Simulation summary

1. Li3In3Sn5 (P-42m), (111) surface: r2SCAN+rVV10 surface energy per unit area 0.62 J/m2
2. (2 1 3)-oriented Mn3Ir surface (I4/mmm, tetragonal): DFT-r2SCAN surface energy per unit area 1.97 J/m2
3. Ba3Mn2As2Te2 (R-3m), (10-17) surface: r2SCAN+rVV10 surface energy per unit area 0.41 J/m2
4. (10-17)-oriented LuFe2CrO6 surface (R3, rhombohedral): DFT-r2SCAN surface energy per unit area 1.48 J/m2
5. HfTiCr2Ge2 (P-62m), (10-12) surface: DFT-r2SCAN surface energy per unit area 2.02 J/m2
6. (1 1 2)-oriented Cs2Au2Hg surface (I4/mmm, tetragonal): DFT-r2SCAN surface energy per unit area 0.07 J/m2
7. ice VIII (water), (2 1 1) face: DFT-r2SCAN surface energy per unit area 0.32 J/m2; vs observed: H2O (ice, P63/mmc): mean surface energy = 0.11 J/m² (just below melting point, approximate)
8. Y6Rh5Cu (Cmmm), (021) surface: DFT-r2SCAN surface energy per unit area 1.39 J/m2
9. (1 0 1)-oriented MnCoB surface (Fmmm, orthorhombic): DFT-r2SCAN surface energy per unit area 2.46 J/m2
10. (1 0 1)-oriented HfPd6Ga surface (P4/mmm, tetragonal): DFT-r2SCAN surface energy per unit area 1.80 J/m2
11. (1 0 0)-oriented MgV2O5 surface (Cmcm, orthorhombic): DFT-r2SCAN surface energy per unit area 1.04 J/m2
12. (0 1 1)-oriented Y2CrC2 surface (Pnma, orthorhombic): DFT-r2SCAN surface energy per unit area 1.62 J/m2
13. (11-20)-oriented Ni2MnTiO6 surface (R3, rhombohedral): r2SCAN+U (remark: may be polar) surface energy per unit area 1.55 J/m2
14. (1 1 1)-oriented Cs2MnCl6 surface (Fm-3m, cubic): r2SCAN+U+rVV10 surface energy per unit area 0.17 J/m2
15. HgAs2 (P41212), (101) surface: DFT-r2SCAN surface energy per unit area 0.32 J/m2
16. (0001)-oriented CaAlIO6 surface (P312, trigonal): DFT-r2SCAN (remark: may be polar) surface energy per unit area 2.42 J/m2
17. TaOI2Br (Cm), (010) surface: r2SCAN+rVV10 surface energy per unit area 0.60 J/m2
18. (1 1 2)-oriented Cs4(OCN)Cl3 surface (I4mm, tetragonal): DFT-r2SCAN surface energy per unit area 0.15 J/m2
19. Mg19SbCN9S2 (P63/mmc), (0001) surface: DFT-r2SCAN (remark: may be polar) surface energy per unit area 1.38 J/m2
20. AgGaS2 (silver gallium sulfide) (R-3m, rhombohedral), (11-26) face: DFT-r2SCAN surface energy per unit area 0.21 J/m2
21. TiNbMn4SnSb (P4/mmm), (100) surface: DFT-r2SCAN surface energy per unit area 1.26 J/m2
22. (2 3 1)-oriented VCrMn4Co6B6 surface (Amm2, orthorhombic): DFT-r2SCAN surface energy per unit area 2.78 J/m2
23. (1 1 0)-oriented SrMn2ScAsO3 surface (I4mm, tetragonal): DFT-r2SCAN surface energy per unit area 1.13 J/m2
24. In2SnTe (Pmma), (110) surface: DFT-r2SCAN surface energy per unit area 0.34 J/m2
25. TmFeO3 (thulium orthoferrite) (Pnma, orthorhombic), (1 0 0) face: r2SCAN+U surface energy per unit area 1.45 J/m2
26. ZnSn2Sb2 (I41/amd), (103) surface: r2SCAN+rVV10 surface energy per unit area 0.61 J/m2
27. (1 1 2)-oriented Sc3B4C surface (C2/m, monoclinic): DFT-r2SCAN surface energy per unit area 2.28 J/m2
28. Ti4MnInGaAl (Pmmm), (110) surface: DFT-r2SCAN surface energy per unit area 1.57 J/m2
29. (2 1 0)-oriented Nb6BiSb surface (Pm-3, cubic): DFT-r2SCAN surface energy per unit area 2.04 J/m2
30. (1 1 1)-oriented BaSeS2 surface (P-42_1m, tetragonal): r2SCAN+rVV10 surface energy per unit area 0.52 J/m2
31. (1 0 -2)-oriented AgMn2AlTe4 surface (C2, monoclinic): r2SCAN+rVV10 surface energy per unit area 0.58 J/m2
32. (1 0 2)-oriented PtSe surface (P4_2/mmc, tetragonal): DFT-r2SCAN (remark: may be polar) surface energy per unit area 0.85 J/m2